La3O2N [No. 70] was studied in r2SCAN, where its resistivity × MFP, worst axis equals 14.9 ×10⁻¹⁶ Ω m².
Within r²SCAN+rVV10, C10H4N2S4 [No. 14] is found to have a 44 component of the elastic stiffness tensor in Voigt notation of 9.0 GPa, a 55 component of the elastic stiffness tensor in Voigt notation of 3.6 GPa, a 66 component of the elastic stiffness tensor in Voigt notation of 7.3 GPa, a 15 component of the elastic stiffness tensor in Voigt notation of 0.5 GPa, a 25 component of the elastic stiffness tensor in Voigt notation of 0.3 GPa and a 35 component of the elastic stiffness tensor in Voigt notation of -0.6 GPa.
Within r2SCAN, CsEu(CO3)2 [No. 15] is found to have a heat of formation of -2.1 eV/atom.
PdAu2Zn5 [No. 139] was studied in r2SCAN, where its elastic shear modulus equals 30.0 GPa, its Young's modulus equals 83.6 GPa, its ν equals 0.39, its mass density equals 11.6 g/cc, its incompressibility K equals 131 GPa and its universal anisotropy equals 8.8.
Sr3Al2Si4 [C2/m] was studied in r2SCAN, where its partial DOS of Sr 4d states at E_F per eV and Sr atom equals 0.053, its partial DOS of Al 3p states at E_F per eV and Al atom equals 0.010 and its partial DOS of Si 3p states at E_F per eV and Si atom equals 0.048.
Within r²SCAN+SOC, LiAcVN3 [Cmcm] is found to have a magnitude of the valence-band spin splitting of 0.00 meV, a valence-band spin-splitting constant of 0.00 eV Å, a conduction band spin-splitting energy of 0.00 meV and a conduction-band spin-splitting coefficient α of 0.00 eV Å.
Fe2Pd2Pt5 [No. 12] was studied in r2SCAN, where its DOS at E_F with SOC equals 0.68 per eV per atom.
V3Si2O8 [Pc] was studied in r²SCAN+U, where its m_h* (∥ c) equals 2.3 m0.
Within r2SCAN, Zr5Pd9P7 [No. 38] is found to have an optical reflectivity R at 450 nm of 44 %, an optical reflectivity R at 550 nm of 47 %, an optical reflectivity R at 633 nm of 49 % and an optical reflectivity R at 650 nm of 50 %.
Within r2SCAN, Ti6Mo5Ni [No. 65] is found to have a L* (CIELAB colour) of 79, a CIELAB a* of 3, a CIE 1976 b* coordinate of 0.00 and a chroma C* of 3.
Within r2SCAN, SrPd2Pt [No. 166] is found to have a σ_abs/V for a small spherical nanoparticle in water at λ = 400–700 nm of 18 μm²/μm³ and a σ_abs/V for a small spherical nanoparticle in water at λ = 700–1350 nm of 4.9 μm²/μm³.
Sc4CoIn3 [No. 123] was studied in r2SCAN, where its V_zz(Co) equals 3.61 ×10²¹ V/m², its Co quadrupolar asymmetry parameter η_Q equals 0.00, its Co quadrupolar coupling magnitude equals 36.6 MHz and its max. NQR freq. (Co) equals 7.85 MHz.